Calculations on Pd4Ag3Te in I4/mmm with r²SCAN yield an ε2^inter(0.5 eV) of 37, an ε2^inter(0.75 eV) of 31, an ε2^inter(1 eV) of 37, an ε2^inter(1.25 eV) of 26, an ε2^inter(1.5 eV) of 25 and an ε2^inter(2 eV) of 17.

With r²SCAN+rVV10, we obtain for PdBrCl3 in P1 an effective hole mass for density of states calculations of 6.2 m_0, a valence-band effective DOS at room temperature of 3.9e+20 cm⁻³ and an energy offset between the first and second valence bands of 0.26 eV.

With r²SCAN+rVV10, we obtain for In(NH3)(NH2)F2 in P2_1/c a dE_g/dP of 60.6 meV/GPa, a calculated band-gap deformation potential dE_g/d ln V of -2.51 eV, a calculated logarithmic volume derivative of the minimum direct bandgap of -2.51 eV and a bulk modulus of elasticity of 41.5 GPa.

Calculations on W4Al11 in P-1 with r²SCAN yield a N(EF) with SOC of 0.31 per eV per atom and an E_coh with spin-orbit coupling of 4.79 eV per atom.

Calculations on nickel diselenite in Pbcn with r²SCAN+U yield an average Bader charge of Ni of 1.42 e, an average Bader charge of Se of 2.10 e and an average Bader charge of O of -1.13 e.

With r²SCAN, we obtain for Pd2CuAg6 in C2/m a Cu quadrupolar coupling constant CQ (absolute value) of 1.67 MHz and a highest zero-field quadrupole resonance frequency of the Cu nuclei of 0.891 MHz.

Calculations on Ti6SiSb2 in P-62m with r²SCAN yield an ε′(633 nm) of -4.6 and an imaginary part of the dielectric function at 633 nm of 15.

Calculations on Cs4In3PuBr12 in Im-3m with r²SCAN+U yield an enthalpy of formation of -1.6 eV per atom.